First-principles data

a-SiO₂ (4.1 OH/nm²), reaction O-H* + AlMe2(OiPr) → O-AlMe2* + iPrOH (AlMe2(OiPr) = isopropoxodimethylaluminium) at a full inhibitor layer of acetic acid (bound by AcOH + OH* → C2H3O2* + H2O; 3.4 per nm²), less one molecule per cell,, 1.45 nm² supercell, gas pressure 10 Pa
functional: transition-state theory on rev-vdW-DF2//r2SCAN+rVV10
remark: not checked against measurements; one patch of a glass that a learned potential made; the slab has a lower form; with estimated vibrations
log10 of the site-normalised net rate (s⁻¹) at 150 °C, parallel reactions not considered: 4.4
log10 of the site-normalised net rate (s⁻¹) at 250 °C, parallel reactions not considered: 4.3
log10 of the site-normalised net rate (s⁻¹) at 350 °C, parallel reactions not considered: 3.7